Simulation summary

ScAuAgGa (F4̄3m), (110)-oriented surface, 4.6 Å thick / TM / density of states N(E) averaged over approximately EF ± 0.2 eV 0.510 states/eV per atom
CaMgLa2 (P4/mmm), (110) surface, 5.7 Å film / HSE03+SOC (remark: doubtful) / density of states N(E) averaged over approximately EF ± 0.2 eV 0.907 states/eV per atom
BaAgSn (P4/nmm), (100)-oriented surface, 7.3 Å thick / r²SCAN+SOC (remark: doubtful) / density of states N(E) averaged over approximately EF ± 0.2 eV 0.796 states/eV per atom
CaPd₂Sn (P6₃/mmc) / SCAN+rVV10 / density of states N(E) averaged over approximately EF ± 0.2 eV 0.530 states/eV per atom
ZrPtGe (Pnma), (010)-oriented surface, 5.9 Å thick / HSE06 / density of states N(E) averaged over approximately EF ± 0.2 eV 0.545 states/eV per atom
RuPtP (F4̄3m) / r²SCAN+SOC / density of states N(E) averaged over approximately EF ± 0.2 eV 0.331 states/eV per atom / mean Fermi speed 8.641 10⁵ m/s
Sc₃RuAl₃Sn₂ (P6̄2m), (101̄0)-oriented surface, 18.0 Å thick / HISS / density of states N(E) averaged over approximately EF ± 0.2 eV 0.176 states/eV per atom
NiCu2Sn4 (R-3m), (10-11) surface, 10.8 Å film / r²SCAN / density of states N(E) averaged over approximately EF ± 0.2 eV 0.385 states/eV per atom
Ag₂Cu₃Al, (001)-oriented slab, around 13 Å in thickness, indices relative to the ordered structure's axes / PBEsol / density of states N(E) averaged over approximately EF ± 0.2 eV 0.290 states/eV per atom
Sc₆Se₂S₃ (C2/m), (010)-oriented surface, 11.0 Å thick / r²SCAN+D3(BJ) / density of states N(E) averaged over approximately EF ± 0.2 eV 0.659 states/eV per atom
Sc3Zn2Ga (P4/mmm) / PBEsol / density of states N(E) averaged over approximately EF ± 0.2 eV 0.816 states/eV per atom / arithmetic mean of the Voigt and Reuss shear moduli 47.20 GPa / E_VRH 119.5 GPa / elastic stiffness coefficient c11 115.0 GPa / elastic stiffness coefficient c12 67.67 GPa / elastic stiffness coefficient c13 71.30 GPa
HfCuGe₂ (P4/nmm), (100)-oriented surface, 5.6 Å thick / vdW-DF3-opt1 / density of states N(E) averaged over approximately EF ± 0.2 eV 0.660 states/eV per atom
Mn₄Co₃Ni (P4/mmm) / PBEsol / density of states N(E) averaged over approximately EF ± 0.2 eV 0.869 states/eV per atom / spin polarization near the Fermi level 60.26 % / arithmetic mean of the Voigt and Reuss shear moduli 103.3 GPa / E_VRH 265.1 GPa / elastic stiffness coefficient c11 302.4 GPa / elastic stiffness coefficient c12 166.2 GPa
Ba₅Mg₄Ga (P4/mmm), (101)-oriented surface, 8.1 Å thick / r²SCAN (remark: doubtful) / density of states N(E) averaged over approximately EF ± 0.2 eV 1.116 states/eV per atom
Mg₄PtSi₂ (R3̄m) / MVS / density of states N(E) averaged over approximately EF ± 0.2 eV 0.346 states/eV per atom
YIr₂B₂ (Fddd), (010)-oriented surface, 4.6 Å thick / LDA / density of states N(E) averaged over approximately EF ± 0.2 eV 0.651 states/eV per atom